formula & space group & system & functional & remark & result \\
\hline
orthorhombic MoV2B4 & #71 & - & DFT-LDA & - & density of states within about 0.4 eV of the Fermi level 0.414 states/eV per atom \\
orthorhombic WNbB & #63 & (100) slab, d_slab = 6.5 Å & GGA-PBEsol & - & density of states within about 0.2 eV of the Fermi level 0.707 states/eV per atom \\
NiPt2Fe & - & (100) film, film thickness ~9 Å & rev-vdW-DF2 & - & calculated band gap 0.00 eV \\
omega-phase titanium & - & substitutional silver (14-fold site), 1 out of 36 & HSE & doubtful: the average over energy may be far from the value at the Fermi level itself, and can even change the other way & density of states within about 0.4 eV of the Fermi level 0.662 states/eV per atom \\
Ag2CdSnS3Se & Cm & Pb substituting for Ag, 1 in 8 & HSE & - & calculated widest gap near the Fermi level 1.243 eV; calculated gap between filled and empty levels 0.000 eV \\
orthorhombic SnIn2O5 & #63 & (001) slab, d_slab = 5.2 Å & HSE & - & calculated smallest direct gap 2.240 eV \\
rhombohedral Sr4S3 & #166 & (10-11) slab, d_slab = 10.9 Å & rev-vdW-DF2 & - & work function 3.47 eV \\
monoclinic Al6GaAs6Sb & #8 & - & HSE & - & calculated widest gap near the Fermi level 1.770 eV; calculated gap between filled and empty levels 1.770 eV \\
Cu2CdSiSe4 & Pmn21 & Ta substituting for Cd, 1 in 4 & r2SCAN+D3(BJ)-ATM & - & net spin moment of the cell 1.072 μB; largest spin moment on one atom 0.696 μB \\
orthorhombic SnCuNb & #62 & (010) slab, d_slab = 5.8 Å & HSE & doubtful: it includes the strain energy of another functional's geometry & surface energy 1.61 J/m2 \\
monoclinic Cu3NiPt2 & #12 & iron substitutional on platinum, 1 out of 12 & r²SCAN & doubtful & density of states within about 0.4 eV of the Fermi level 0.647 states/eV per atom \\
orthorhombic AlNi2 & #62 & - & r²SCAN & - & density of states within about 0.4 eV of the Fermi level 0.598 states/eV per atom \\